NiVO₄ [P2/c], -0.75% uniaxial strain along [010] / SevenNet-0 (machine-learned potential) / volume per atom: 10.3 Å^3/atom